According to r²SCAN+U, Ba2YWO6 (space group C2/m) has a minimum tungsten–oxygen bond distance d_min of 1.92 angstrom, a minimum yttrium–oxygen bond distance d_min of 2.23 angstrom and a minimum barium–oxygen bond distance d_min of 2.85 angstrom. At the DFT-r2SCAN level, Li2SrGeS4 (space group I-42m) shows a minimum germanium–sulfur bond distance d_min of 2.22 angstrom, a minimum lithium–sulfur bond distance d_min of 2.47 angstrom and a minimum strontium–sulfur bond distance d_min of 3.09 angstrom. According to DFT-r2SCAN, HfZrO4 (space group I4_1md) has a minimum hafnium–oxygen bond distance d_min of 2.09 angstrom and a minimum zirconium–oxygen bond distance d_min of 2.10 angstrom. At the DFT-r2SCAN level, Ca3Al2Si3O12 (space group Ia-3d) shows a minimum silicon–oxygen bond distance d_min of 1.65 angstrom, a minimum aluminum–oxygen bond distance d_min of 1.92 angstrom and a minimum calcium–oxygen bond distance d_min of 2.32 angstrom. At the DFT-r2SCAN level, AgGaSeS (space group Cc) shows a minimum gallium–sulfur bond distance d_min of 2.30 angstrom, a minimum gallium–selenium bond distance d_min of 2.41 angstrom and a minimum silver–sulfur bond distance d_min of 2.53 angstrom. According to r²SCAN+U, Ni3Fe4(PO4)6 (space group P-1) has a minimum phosphorus–oxygen bond distance d_min of 1.49 angstrom, a minimum iron–oxygen bond distance d_min of 1.87 angstrom and a minimum nickel–oxygen bond distance d_min of 1.99 angstrom. According to r²SCAN+U, LiVP2O7 (space group P2_1) has a minimum phosphorus–oxygen bond distance d_min of 1.51 angstrom, a minimum lithium–oxygen bond distance d_min of 1.96 angstrom and a minimum vanadium–oxygen bond distance d_min of 1.96 angstrom. According to DFT-r2SCAN, γ-Li3PS4 has a minimum phosphorus–sulfur bond distance d_min of 2.05 angstrom and a minimum lithium–sulfur bond distance d_min of 2.39 angstrom. According to DFT-r2SCAN, KNaLaTaO5 (space group P4/nmm) has a minimum tantalum–oxygen bond distance d_min of 1.84 angstrom, a minimum sodium–oxygen bond distance d_min of 2.25 angstrom, a minimum lanthanum–oxygen bond distance d_min of 2.52 angstrom and a minimum potassium–oxygen bond distance d_min of 2.91 angstrom. At the DFT-r2SCAN level, Ag8SF6 (space group R-3) shows a minimum silver–fluorine bond distance d_min of 2.18 angstrom and a minimum silver–sulfur bond distance d_min of 2.43 angstrom. At the r²SCAN+U+rVV10 level, FeNF2 (space group C2/m) shows a nearest-neighbour spacing d(N–N) of 1.09 angstrom and a minimum iron–fluorine bond distance d_min of 2.01 angstrom. According to DFT-r2SCAN, Ba3Sc2TeO9 (space group P6_3mc) has a minimum tellurium–oxygen bond distance d_min of 1.92 angstrom, a minimum scandium–oxygen bond distance d_min of 1.97 angstrom and a minimum barium–oxygen bond distance d_min of 2.85 angstrom. According to DFT-r2SCAN, Sr2Pd3Sn4Ge (space group P-4m2) has a minimum palladium–tin bond distance d_min of 2.63 angstrom, a minimum tin–germanium bond distance d_min of 2.76 angstrom and a minimum strontium–tin bond distance d_min of 3.50 angstrom. According to r²SCAN+rVV10, ThCl4 (space group I41/amd) has a minimum thorium–chlorine bond distance d_min of 2.72 angstrom. According to DFT-r2SCAN, YB12 (space group Fm-3m) has a nearest-neighbour spacing d(B–B) of 1.72 angstrom and a minimum yttrium–boron bond distance d_min of 2.78 angstrom. At the DFT-r2SCAN level, BaCaO2 (space group Pnma) shows a minimum calcium–oxygen bond distance d_min of 2.29 angstrom and a minimum barium–oxygen bond distance d_min of 2.73 angstrom.